First-principles data

At the HSE06 hybrid DFT level, S on O's site next to a vacancy of O in wurtzite ZnO (P63mc) (charge +1, spin 1/2, about Cs symmetry, nucleus: O with 4 Zn at 1.94 to 1.99 Å, 4.73 Å from the atom with the most spin, mean of 2 alike) (remark: this charge is never the stable one) shows a ¹⁷O A-tensor eigenvalue of smallest magnitude of -11.5 MHz, an intermediate-magnitude principal value of the ¹⁷O hyperfine tensor of -11.6 MHz, a largest-magnitude principal value of the ¹⁷O hyperfine tensor of -22.3 MHz and a core spin-polarisation contribution to A_iso(¹⁷O) of 2.69 MHz.